DFT results

r2SCAN + transition-state theory with a kT/h prefactor predicts that an O vacancy near the interface of Al2O3 on GaN(0001) (1.7 Å into the amorphous Al2O3 from interface 2, the N face, (000-1), of GaN against Al2O3, total charge +1, reaction: H in the O vacancy → the vacancy + H on a nearby anion) (remark: one path at one site in one model; not checked against measurements) has a log₁₀ of the forward reaction rate (s⁻¹) including zero-point energy at 125 °C of -29.1, a log₁₀ of the forward reaction rate (s⁻¹) including zero-point energy at 400 °C of -11.7, a log10(k_reverse [s⁻¹]) at 125 °C, incl. ZPE of 7.8 and a log10(k_reverse [s⁻¹]) at 400 °C, incl. ZPE of 10.1.
HISS gives a substitutional bismuth impurity at the yttrium site (BiY) in cubic yttria (Ia3̄, #206) (Y site in a shell of 6 O, mean radius 2.28 Å, charge states 0 and -1 with net moments of 0 μB and 1 μB respectively) (remark: one charge is never the lowest (negative U); such barriers missed their lab check, and real ones can be far lower) a classical electron trapping barrier from configuration-coordinate potential energy curves, defect charge 0 before capture of 0.01 eV and an Eb (Marcus), electron capture, q = 0 of 0.02 eV.